Calculated properties

When Ba(N3)F (P63/mmc, no. 194) is calculated with r2SCAN, the E_form is -1.37 eV atom⁻¹. When Ba2InO3F (P4/nmm, no. 129) is calculated with r2SCAN+rVV10, the E_form is -2.88 eV atom⁻¹. We ran r2SCAN+rVV10 on Cs2TaO3F (Cmmm, no. 65) and found that its E_form is -2.82 eV atom⁻¹. When NaLi3(SO4)2 (P-3) is calculated with r2SCAN, the E_form is -2.00 eV atom⁻¹. We ran r2SCAN+rVV10 on NbTe (Pmmn, no. 59) (spin polarisation off) and found that its E_form is -0.18 eV atom⁻¹. We ran r2SCAN on Ir2BeZn (Fm-3m, no. 225) and found that its E_form is -0.27 eV atom⁻¹. When Ra2CuHg (Amm2) is calculated with r2SCAN, the E_form is -0.17 eV atom⁻¹. We ran r2SCAN+rVV10 on SrMgBi2 (I4/mmm) and found that its E_form is -0.73 eV atom⁻¹. When LiTi2Rh4In (P4/mmm, no. 123) is calculated with r2SCAN, the E_form is -0.74 eV atom⁻¹. We ran r2SCAN+rVV10 on La2Ga2P (R-3m, no. 166) and found that its E_form is -1.22 eV atom⁻¹. We ran r2SCAN on K3TaSe4 (I-43m, no. 217) and found that its E_form is -1.32 eV atom⁻¹. When Pb2CdTeO6 (R-3, no. 148) is calculated with HSE06, the E_form is -1.07 eV atom⁻¹. When Sc2GaSe2F5 (I-4m2) is calculated with r2SCAN, the E_form is -3.13 eV atom⁻¹. When Na6Nb3SbO4(PO4)6 (P1) is calculated with BEEF-vdW, the E_form is -2.25 eV atom⁻¹. We ran r2SCAN+rVV10 on La3PSe3 (Pm-3m, no. 221) and found that its E_form is -2.06 eV atom⁻¹. We ran r2SCAN on LaIr3Si2 (P6/mmm, no. 191) and found that its E_form is -1.01 eV atom⁻¹. When Hg(SCN)2 (C2/m, no. 12) is calculated with r2SCAN+D4, the E_form is 0.28 eV atom⁻¹. As measured, it has a formation enthalpy of 48 kcal/mol (thiocyanate, single crystal). When BaCeN2 (P63/mmc, no. 194) is calculated with r2SCAN, the E_form is -1.28 eV atom⁻¹. We ran r2SCAN on Ti2Cu2SiP (P4mm, no. 99) and found that its E_form is -0.70 eV atom⁻¹. We ran r2SCAN+rVV10 on Bi2Sn2Se5 (C2/m, no. 12) and found that its E_form is -0.42 eV atom⁻¹. When ordered K0.5Na0.5H (I-4m2, no. 119) is calculated with r2SCAN+rVV10, the E_form is -0.23 eV atom⁻¹. We ran r2SCAN on La3Al2Ge2 (Immm, no. 71) and found that its E_form is -0.81 eV atom⁻¹. When TlGaS2 (I4/mcm, no. 140) is calculated with HSE06, the E_form is -0.69 eV atom⁻¹. We ran r2SCAN on LiThRuSn (F-43m, no. 216) and found that its E_form is -0.44 eV atom⁻¹. When BiInO3 (Pna21) is calculated with r2SCAN, the E_form is -1.54 eV atom⁻¹. When CaMgTl (P-62m, no. 189) is calculated with r2SCAN, the E_form is -0.38 eV atom⁻¹. We ran r2SCAN+rVV10 on TlNbOCl4 (C2) and found that its E_form is -1.80 eV atom⁻¹. When elpasolite Cs2NaYI6 is calculated with r2SCAN, the E_form is -1.70 eV atom⁻¹. We ran r2SCAN+rVV10 on NaSi2P5 (Cm) and found that its E_form is -0.22 eV atom⁻¹. We ran r2SCAN on Cu3NbPdTe4 (P-43m, no. 215) and found that its E_form is -0.23 eV atom⁻¹. We ran r2SCAN on KWSbO6 (Imma, no. 74) and found that its E_form is -2.06 eV atom⁻¹. We ran r2SCAN+rVV10 on BiInSe3 (R-3m, no. 166) and found that its E_form is -0.54 eV atom⁻¹.